Calculated properties

| formula | space group | case | functional | result | measured |
|---|---|---|---|---|---|
| Mg2Cd3STe4 | Cm | - | DFT-PBE | volume 33.0 Å³/atom | - |
| ZrCl4 | P2/c | +1.5% biaxial strain in the (010) plane, other dimensions held | DFT (LDA) | energy relative to the unstrained cell 1.499 meV/atom; mean in-plane stress, positive in tension 0.602 GPa | - |
| CeCdCuO4 | I4mm | uniaxial strain ∥ [110]: +1.5% | DFT-PBEsol | density of states within about 0.2 eV of the Fermi level 0.166 states/eV per atom; energy relative to the unstrained cell 2.055 meV/atom; uniaxial stress, positive in tension 3.778 GPa | - |
| Pt2Al3 | P-3m1 | - | DFT (LDA) | density of states within about 0.2 eV of the Fermi level 0.177 states/eV per atom | - |
| NiAg2Cu4 | I4mm | at 8 GPa | DFT-PBEsol | density of states within about 0.2 eV of the Fermi level 0.341 states/eV per atom | - |
| Nb6CoCu | Pm-3 | uniaxial strain ∥ [001]: -1.6% | revTPSS | density of states within about 0.2 eV of the Fermi level 0.963 states/eV per atom | - |
| SiO2 | Pna21 | - | DFT-PBEsol | lattice constant a 5.086 Å; lattice constant c 5.030 Å; density 2.224 g/cm³; mean distance to the nearest neighbour 1.630 Å; shortest distance from O to its first shell of neighbours 1.630 Å; longest distance from O to its first shell of neighbours 1.632 Å | SiO2 (α-tridymite): density = 2.26 g/cm³ |
| Pt3TeSSe4 | Cm | - | DFT-PBEsol | lattice constant a 6.548 Å; lattice constant b 11.35 Å; lattice constant c 4.898 Å; density 9.682 g/cm³; mean distance to the nearest neighbour 2.491 Å; β of the conventional cell 90.73 ° | - |
| LaNbSe4 | P-4m2 | using the YNbSe4 cell parameters | DFT-PBEsol | mean distance to the nearest neighbour 2.718 Å; mean distance from the La site to its 4 nearest neighbours 2.840 Å | - |
| Nd2FeCo3Si4 | P-4m2 | - | DFT-PBE | formation energy -0.73 eV/atom | - |
| LiCaP | P-62m | +1% biaxial strain in the (0001) plane | DFT-PBEsol | hole mass (harmonic mean over directions) 0.315 m_e; energy relative to the unstrained cell 1.092 meV/atom; mean in-plane stress, positive in tension 1.046 GPa | - |
| HfNbCN | R3m | uniaxial strain ∥ [1-100]: -3% | TPSS | density of states within about 0.2 eV of the Fermi level 0.320 states/eV per atom; mean Fermi velocity 6.713 10⁵ m/s | - |
| Ga4AlAs5 | Cm | - | GLLB-SC | electron effective mass 0.05 m_e | - |
| Hf3P2Se2S | Amm2 | pressure: 3 GPa | DFT-PBE | longest distance from Se to its first shell of neighbours 2.610 Å; change in volume -3.057 % | - |
| Ge2COS | Cc | +1.5% biaxial strain parallel to (001), zero out-of-plane strain | DFT-PBE | hole mass (harmonic mean over directions) 1.595 m_e; energy relative to the unstrained cell 2.687 meV/atom; mean in-plane stress, positive in tension 1.723 GPa | - |
| Fe4Ni | R-3m | - | SevenNet-0 (machine-learned potential) | shear modulus (Hill average) 65.09 GPa; Young's modulus (Hill average) 171.5 GPa; elastic constant C11 275.8 GPa; elastic constant C12 108.9 GPa; elastic constant C13 68.85 GPa; elastic constant C33 364.7 GPa | - |